First-principles data

r2SCAN predicts that InGaAl2Bi3As (space group Pmm2, No. 25) has a K0 of 47 GPa.

r2SCAN predicts that Ac2BeO4 (space group P21/c) has a K0 of 116 GPa.

r2SCAN gives MnOs3 (space group P63/mmc, No. 194) a K0 of 276 GPa.

r2SCAN predicts that AgMnSe2 (space group R3m) has a K0 of 63 GPa.

r2SCAN gives Lu3CdO (space group Pm-3m, No. 221) a K0 of 94 GPa.

r2SCAN gives CaPtSn2O6 (space group Cmmm) a K0 of 178 GPa.

r²SCAN+rVV10 predicts that Si6O9N2 (space group R-3c, No. 167) has a K0 of 65 GPa.

LDA predicts that La2InH (space group P4/nmm, No. 129) has a K0 of 52 GPa.

r2SCAN gives Cu2SnO3 (space group P-1) a K0 of 77 GPa.

r2SCAN predicts that TaW2GeSi5 (space group C2, No. 5) has a K0 of 214 GPa.

r2SCAN predicts that NaSc4B4O2N (space group P-3m1, No. 164) has a K0 of 159 GPa.

PBEsol predicts that Co2Ni2ZnSi5 (space group P-3m1, No. 164) has a K0 of 184 GPa.

r²SCAN+U gives CaMnAlF7 (space group P2/m, No. 10) a K0 of 67 GPa.

r2SCAN predicts that kagome FeSn (space group P6/mmm) has a K0 of 95 GPa.

r2SCAN predicts that SrZn5 (space group P6/mmm) has a K0 of 65 GPa.

r2SCAN gives TiB2O5 (space group P21/c) a K0 of 204 GPa.